Simulation summary

baddeleyite-type HfO2, Sn–C complex (SnHf–CO), O site with 4 Hf ligands, mean bond length 2.20 Å, net spin moment 2 μB when the charge is 0 and 1 μB when it is -1, metastable geometry at charge 0 | DFT-r2SCAN (remark: one charge is never the lowest (negative U); such energies were too low in their lab check) | photon energy of vertical emission on electron capture at charge 0, if radiative: 1.78 eV | vertical optical transition energy for electron ionization at q = -1: 3.62 eV
4H-SiC, F–Ti complex (F_i–Ti_Si), 4H polytype, charge 0, spin 1/2, on the quasi-cubic site of Si, about Cs symmetry, nucleus: C with 4 Si at 1.86 to 1.89 Å, 3.89 Å from the atom with the most spin, mean of 2 alike | DFT-HSE06 (remark: this charge is never the stable one) | ¹³C hyperfine tensor eigenvalue with the smallest absolute value: 10.6 MHz | ¹³C hyperfine principal value A2 (intermediate in magnitude): 10.9 MHz | ¹³C hyperfine principal value Azz (largest in magnitude): 13.5 MHz | part of the ¹³C hyperfine constant a_iso due to core-electron spin polarization: -0.52 MHz
Mo(110), with half a layer of O in threefold hollows (2×1), surface O atom (bonded to 3 Mo, and to Hf of the adsorbate; 0.2 Å above the adsorbate-free surface's top heavy atom; one of 2 alike) beside reacted Hf(NEt2)4 (split into C12H30HfN3 (on O) and C4H10N (on Mo)), coverage 0.55 per nm² | PBEsol ΔSCF on r²SCAN+rVV10 geometries (remark: its lab check passed, but had no case like this; other products may be lower) | EB(O 1s) (EF = 0, calibrated to one experimental line): 530.68 eV
Si, vacancy–Bi complex (VSi–BiSi), charge q = +1, electron spin 1, symmetry ≈ Cs | r²SCAN on HSE06 geometries (remark: the ground state is unsure) | spin population summed over all Bi atoms: 0.02 electrons | spin population summed over all Si atoms: 1.98 electrons
W(C2H4)Cl5* dissociation into WCl5* and C2H4* on W(110) | RPBE//rev-vdW-DF2 (remark: the path may rise further; only an estimate, as no saddle converged) | energy barrier for the surface reaction from the adsorbed initial state: 0.08 eV
Ru(0001), with a quarter layer of O in hcp hollows (2×2), band of the C-C stretch of CH bonded to two C and Ru (mixed with the bend of CH bonded to two C and Ru; the highest in wavenumber of 4 such; 2 modes per cell) at the reacting site after the step RuCp2 → Ru(C5H5)* + C5H5*, 1.0 nm² cell | rev-vdW-DF2 (remark: such values missed their lab check in r2SCAN+rVV10; another conformer than in r2SCAN+rVV10; the product may have lower forms) | ω_harm (intensity-weighted mean): 1339 cm^-1
F-containing O vacancy near the Al2O3 interface with the 4H-SiC(0001) face, 0.8 Å into the amorphous Al2O3 from interface 1, the Si face (0001) of 4H-SiC against Al2O3 | DFT-r2SCAN (remark: one site in one model; a lower structure may be missing; not checked against measurements) | binding energy (positive if bound) relative to interstitial F 2.8 Å into the amorphous Al2O3 (Fermi level at the VBM of 4H-SiC): 2.68 eV
Ga2O3 in the amorphous state, O atom (bonded to 4 Ga; to 3 Ga without the defect; 2.85 Å from the defect) at interstitial H (charge -1; as a hydroxyl; nearest metals Ga at 2.4 Å, Ga at 2.5 Å, Ga at 2.7 Å, Ga at 2.7 Å and Ga at 2.8 Å) | DFT-r2SCAN (remark: such values missed their lab check; a learned potential made the glass; metals trap two of the electrons) | nuclear quadrupole coupling constant C_Q of ¹⁷O: 3.89 MHz | EFG asymmetry parameter η: 0.44
TiN(111), with a full layer of O in the places of the next N, and H on one O in three, surface O atom (bonded to 3 Ti; accepting an H bond from N; 0.1 Å below the adsorbate-free surface's top heavy atom; one of 3 alike) beside reacted Hf(NMe2)4 (turned into C8H27HfN4 (with H3 from the slab, on O)), coverage 0.62 per nm² | r²SCAN+rVV10 (remark: an idealized termination; other products may be lower) | shortest O-Ti bond distance: 2.00 Å | longest O-Ti bond distance: 2.03 Å | H···A distance as acceptor A in N–H···A: 1.42 Å
clean In0.5Ga0.5As(110) surface, N atom (bonded to 3 H, and to Ga of the surface) of intact adsorbed NH3, surface coverage 0.69 nm⁻² | r²SCAN ΔSCF on r²SCAN+rVV10 geometries (remark: its lab check passed, but had no case like this; the alloy is an ordered stand-in) | EB(N 1s) (adsorbate-free surface E_vac = 0, calibrated to one experimental line): 405.32 eV
rutile GeO2 [No. 136], Ir substitutional on Ge (IrGe), charge +1, spin 1, about D2h symmetry, nucleus: O with 3 Ge at 1.88 to 1.90 Å, 3.92 Å from the atom with the most spin, mean of 8 alike | PBEsol on HSE06 geometries | ¹⁷O Fermi contact term: -0.99 MHz | ¹⁷O dipolar hyperfine coupling T (A∥ = a_iso + 2T): -0.78 MHz | nuclear quadrupole coupling constant of ¹⁷O: 7.74 MHz | site spin magnetisation (Voronoi-cell integration): 0.008 electrons
Ge at the coincidence interface of Mo(110) with Ru(0001), one solute atom per 1.05 nm², matched at 15:16 surface cells, rotated by 24.7°, Ru strained by 3% and 0.9% | DFT-r2SCAN (remark: not checked against measurements; an idealized interface, with no sites tried inside the Ru) | E(solute on Ru fracture surface) − E(substitutional solute in bulk Mo): -1.26 eV
bixbyite In2O3 [No. 206], vacancy–Zr complex (VIn–ZrIn), charge -1, spin 1/2, on the In site with 6 O at a mean 2.18 Å and the In site with 6 O at a mean 2.19 Å, about C1 symmetry, nucleus: O with 4 In at 2.14 to 2.27 Å, 2.67 Å from the atom with the most spin | DFT-HSE06 (remark: this charge is never the stable one) | ¹⁷O Fermi contact term: -3.78 MHz | ¹⁷O dipolar hyperfine coupling T (A∥ = a_iso + 2T): -7.40 MHz | nuclear quadrupole coupling constant of ¹⁷O: 1.66 MHz | EFG asymmetry parameter η: 0.83 | site spin magnetisation (Voronoi-cell integration): 0.038 electrons | PAW-sphere s spin population of the atom: 0.001 electrons
amorphous SiO2 with 4.1 OH per nm², reaction O-H* + O-Ti(C5Me5)(OMe)2* → (O)2Ti(C5Me5)(OMe)* + MeOH (later ligand exchange; following O-H* + Ti(C5Me5)(OMe)3 → O-Ti(C5Me5)(OMe)2* + MeOH; the grafted Ti is bonded to one O of the surface), 1.45 nm² cell | HSE06-D3(BJ)//r²SCAN+rVV10 with a ωB97M-V cluster correction (remark: not checked against measurements; may be largely strain; one patch of a glass that a learned potential made) | reaction energy to the separated products: 0.94 eV | reaction energy to the adsorbed products, before desorption: 0.92 eV | desorption energy of the gas-phase product: 0.01 eV
VN [No. 187], Ti solute, Δμi ≤ 0 and vacancy E_f ≥ 0 as the only bounds on the rich limits, no limits from other compounds | DFT-r2SCAN (remark: not checked against measurements; this route is in doubt) | activation energy for interstitial diffusion at equilibrium under V-rich conditions, referenced to the most stable site: 10.19 eV | activation energy for interstitial diffusion at equilibrium under N-rich conditions, referenced to the most stable site: 12.90 eV
hydrogen interstitial defect in a-In-Sn-O, In/Sn = 9/1 | DD-PBE0 (remark: a learned potential made the glass; not checked against measurements) | width (standard deviation) of the distribution of (+1/-1) transition levels over sites (charge -1 limited to the hydride form): 0.18 eV
β-Si3N4(0001) covered with NH2 (6.0 nm⁻²) and NH (6.0 nm⁻²), band of the rock of CH3 bonded to N (the higher in wavenumber of 2 such; 3 modes per cell) at the reacting site after the step N-H* + Hf(NMe2)4 → N-Hf(NMe2)3* + HNMe2, supercell cross-section 1.5 nm² | rev-vdW-DF2 (remark: not checked against measurements; the product may have lower forms) | IR intensity per cell from the dynamic dipole normal to the surface: 14 km/mol
amorphous indium-zinc oxide (5:1 In:Zn), O atom (bonded to 2 In and 2 Zn; 2.73 Å from the defect) at an O vacancy (charge +2; the missing O was bonded to 4 In; nearest metals In at 2.3 Å, In at 2.7 Å, In at 2.7 Å, In at 2.9 Å and In at 3.5 Å) | LAK on r²SCAN geometries (remark: such values missed their lab check; a learned potential made the glass; includes a lasting rearrangement of the glass) | nuclear quadrupole coupling constant C_Q of ¹⁷O: -0.89 MHz
gas-phase dissociation WCl5(NEt2) → WCl4(NEt2) + Cl | PBE0-D3(BJ)//ωB97X-D3(BJ) (remark: not checked against measurements) | BDE at 0 K: 2.21 eV
ZrSiO4 [I41/amd], La on Zr's site next to La on Zr's site, charge +2, spin 2, about C2 symmetry, nucleus: O with 1 Si at 1.67 Å and 2 Zr at 2.24 to 2.32 Å, 5.67 Å from the atom with the most spin, mean of 2 alike | r²SCAN on HSE06 geometries (remark: the defect's images may have set the spin's place) | nuclear quadrupole coupling constant of ¹⁷O: -4.48 MHz | site spin magnetisation (Voronoi-cell integration): 0.375 electrons
bare Ni(111), ordered monolayer of the phosphonic acid C12H24F3O3P (R-PO(OH)2 → RPO3H* + ½ H2, R = 12,12,12-trifluorododecyl), 3.85 molecules per nm², 1 per cell | BEEF-vdW on rev-vdW-DF2 geometries (remark: this kind of calculation missed its lab check; such changes were mostly too negative) | coating-induced work function change: 0.44 eV
short-circuited Nb(110)/Hf0.5Zr0.5O2(001)/Nb(110) capacitor with a polar Pca2_1 film, 8-cation-layer monodomain ordered-alloy film, abrupt interfaces, body-centered cubic niobium strained to match, cubic fluorite as the polarization reference | RPBE on r²SCAN+rVV10 geometries (remark: the same calculation in HSE06 missed its lab check) | n-type Schottky barrier with polarisation pointing towards the interface: 0.89 eV
a-Al2O3/a-InGaZn4O7 stack, O atom (bonded to 3 Al at 1.81 to 2.02 Å; 4.3 Å from the defect's centre; 5.2 Å into the amorphous Al2O3 from the interface) at an O vacancy (charge +2; 5.1 Å into the amorphous Al2O3 from the interface) in a stack | HSE06 ΔSCF (remark: atoms' shifts narrowly missed their lab check; one small model of the interface; includes a wider rearrangement of the stack) | O 1s core-level shift with respect to the mean binding energy in the interior of a-Al2O3 without the defect: 0.76 eV
diffusion of the Si self-interstitial along the Σ3 (112)[1-10] symmetric tilt grain boundary in fluorite CoSi2 | DFT-PBEsol (remark: not checked against measurements; the defect's lowest form includes an antisite, and might come apart) | segregation energy relative to the same defect in bulk CoSi2 (negative = favourable): -0.09 eV